We ran r2SCAN+rVV10 on cotunnite-type SrCl2 in Pnma (gap: HSE06, wavelength: 589, thickness: 500) and found that its calculated Kane energy parameter of the lowest vertical band-to-band transition is 0.00 eV.

When SbPTe₃ in No. 160 is calculated with r2SCAN+rVV10, the calculated Kane energy parameter of the lowest vertical band-to-band transition is 2.60 eV.

We ran r2SCAN meta-GGA on CaS₂C₂N₂ in No. 113 (gap: HSE06, wavelength: 546, thickness: 500) and found that its calculated Kane energy parameter of the lowest vertical band-to-band transition is 0.01 eV.

We ran r2SCAN meta-GGA on RbSbO₂ in No. 15 and found that its calculated Kane energy parameter of the lowest vertical band-to-band transition is 0.00 eV.

We ran r2SCAN meta-GGA on MgAgLuS₃ in No. 156 and found that its calculated Kane energy parameter of the lowest vertical band-to-band transition is 0.00 eV.

When Ba2SiH6 in P3m1 is calculated with r2SCAN meta-GGA, the calculated Kane energy parameter of the lowest vertical band-to-band transition is 5.94 eV and the calculated optical absorption edge minus bandgap is 1.10 eV.

When GeCN₂ in No. 13 is calculated with r2SCAN meta-GGA, the calculated Kane energy parameter of the lowest vertical band-to-band transition is 0.00 eV.

When SbTeI in No. 156 is calculated with r2SCAN+rVV10, the calculated Kane energy parameter of the lowest vertical band-to-band transition is 0.81 eV.

When LaTeF in No. 194 is calculated with r2SCAN+rVV10, the calculated Kane energy parameter of the lowest vertical band-to-band transition is 1.44 eV.

We ran r2SCAN+rVV10 on NbOCl₂ in No. 70 and found that its calculated Kane energy parameter of the lowest vertical band-to-band transition is 0.01 eV.

When HgSiSe₃ in No. 4 is calculated with r2SCAN+rVV10, the calculated Kane energy parameter of the lowest vertical band-to-band transition is 2.31 eV and the calculated optical absorption edge minus bandgap is 0.18 eV.

We ran r2SCAN meta-GGA on BaSrTi2O6 in Fm-3m and found that its calculated Kane energy parameter of the lowest vertical band-to-band transition is 0.00 eV.

We ran r2SCAN meta-GGA on TiSrN₂ in No. 122 and found that its calculated Kane energy parameter of the lowest vertical band-to-band transition is 0.40 eV.

When RbBrF₆ in No. 166 is calculated with r2SCAN meta-GGA, the calculated Kane energy parameter of the lowest vertical band-to-band transition is 1.02 eV.

When CuBa₃Li₂As₃ in No. 187 (gap: HSE06, wavelength: 589, thickness: 500) is calculated with DFT (PBE), the calculated Kane energy parameter of the lowest vertical band-to-band transition is 3.69 eV.

We ran r2SCAN meta-GGA on Sn₂GaBr₅ in No. 2 (gap: HSE06, wavelength: 589, thickness: 500) and found that its calculated Kane energy parameter of the lowest vertical band-to-band transition is 1.22 eV.